Task: estimate the LAK on r²SCAN geometries result for an O atom (bonded to 3 In and 1 Zn; 3.69 Å from the defect) at interstitial H (charge +1; as a hydroxyl; nearest metals In at 2.6 Å, In at 2.6 Å, In at 2.9 Å, In at 3.4 Å and In at 3.5 Å) in a-InZnO (In:Zn = 2:1) (remark: such values missed their lab check; a learned potential made the glass).
Answer: C_Q (e²qQ/h) of ¹⁷O -1.39 MHz